Formula & Symmetry & Case & Functional & CBM depth below vacuum [eV] & lab value \\
\hline
half-Heusler LiInSn & F-43m & (110) surface, 4.7 Å film & DFT (PBE) & 3.12 & - \\
In₂AlAs₂Sb(010) slab & #44 & 4.3 Å film & DFT-LDA & 3.98 & - \\
alpha-quartz SiO₂(0001) slab & - & 7.3 Å film & HSE06@PBE & 4.32 & SiO2 (amorphous): electron affinity = 0.9 eV (300 K, approximate) \\
Bi2OS2 & - & sheet & DFT (PBEsol) & 3.45 & - \\
CdSe & - & slab model of the (101̄0) surface, about 11 Å thick, with S for the outermost Se & DFT (PBEsol) & 4.63 & - \\
ordered chalcopyrite ZnSnP₂(110) slab & - & 4.0 Å film & PBE0@PBE & 3.65 & ZnSnP2 (chalcopyrite, I-42d): electron affinity = 4.25 eV \\
MgSiO₃(100) slab & #12 & 10.4 Å film & DFT (PBE) & 3.42 & - \\
half-Heusler ScNiSb(110) slab & - & 4.3 Å film & DFT (PBEsol) & 3.49 & - \\
InGaN₂ & - & slab model of the (112̄0) surface, about 8 Å thick (on the ordered crystal's own axes) & DFT (PBE) & 4.49 & - \\
CdI2-type NiO₂ & - & freestanding sheet, 2 layers & HSEsol & 7.06 & - \\
Hg₂ZnSeTe₂(100) slab & #44 & 6.6 Å film & DFT (PBEsol) & 4.23 & - \\
cuprite Cu₂O(111) slab & - & 7.3 Å film & vdW-DF-C09 & 4.39 & Cu2O (Pn-3m): electron affinity = 3.1 eV (approximate value) \\